Q: What does r²SCAN with HSE06 band edges give for a N atom occupying an O lattice site in ZnMg₃O₄ [#221] (crystallographic site 3d, (x, y, z) = (0.5, 0, 0))?
A: The ε(0/-) − E_v is 1.61 eV and the E_c − ε(0/-) is 2.59 eV.